Simulation summary

crystal & case & theory & remark & ΔG of adsorption at 200 °C and a pressure of 10 Pa, harmonic adsorbate model [eV] & ΔG of adsorption at 300 °C and a pressure of 10 Pa, harmonic adsorbate model [eV] & ΔG of adsorption at 400 °C and a pressure of 10 Pa, harmonic adsorbate model [eV] \\
\hline
CoCp(CO)2 adsorbed on Co(0001) & - & rev-vdW-DF2 & this method missed its lab check on binding energies & -1.14 & -0.83 & -0.54 \\
SiBr$_{3}$I adsorbed on Si-terminated t-MoSi$_{2}$(112) & - & r²SCAN+rVV10//rev-vdW-DF2 & the same calculation in rev-vdW-DF2 missed its lab check on binding energies; an adsorbate has partly split & 0.38 & 0.63 & 0.87 \\
HI adsorbed on Si-terminated tetragonal WSi2(112) & - & rev-vdW-DF2 & this method missed its lab check on binding energies; some starts fell apart, so it may be short-lived & 0.72 & 0.93 & 1.14 \\
EtCpH adsorbed on Si-terminated CoSi2(111) & EtCpH: 1-ethylcyclopentadiene & r²SCAN+rVV10//rev-vdW-DF2 & the same calculation in rev-vdW-DF2 missed its lab check on binding energies & 0.03 & 0.34 & 0.65 \\
Mo(PhEt)2 adsorbed on Mo(321) & PhEt: ethylbenzene & optB88-vdW//rev-vdW-DF2 & the same calculation in rev-vdW-DF2 missed its lab check on binding energies & -4.28 & -3.99 & -3.71 \\
C$_{2}$H$_{2}$/β-Mo$_{2}$N(001) (mixed Mo/N termination) & - & optB88-vdW//rev-vdW-DF2 & the same calculation in rev-vdW-DF2 missed its lab check on binding energies & -1.49 & -1.24 & -0.99 \\
AlHCl$_{2}$(ads) on NiAl(110) with Al/Ni termination & - & rev-vdW-DF2 & this method missed its lab check on binding energies & -0.65 & -0.39 & -0.14 \\
cyclo[CH(SiH$_{3}$)CHCHCHCH] on Si-terminated PtSi(011) (axes b < a < c) & - & rev-vdW-DF2 & this method missed its lab check on binding energies & -0.59 & -0.30 & -0.01 \\